First-principles data

* PdSnSeS2 (space group C2/m): rev-vdW-DF2 (remark: without LO-TO splitting) ω_max(Γ) 344 cm^-1
* gadolinium gallium oxide (GdGa3O6) (space group R3, No. 146), uniaxial strain ε = +2.4% along [0001]: RS-DDH maximum local spin moment 6.842 Bohr magnetons
* As2 Au1 In3 Te2 (space group P-4m2, No. 115), 2 GPa: DFT-r2SCAN (remark: without LO-TO splitting) ω_max(Γ) 217 cm^-1
* C2 Si1 Ti4 Zn1 (space group P-6m2, No. 187): mBEEF (remark: doubtful: it includes the strain energy of another functional's geometry) ΔHf -0.7 eV per atom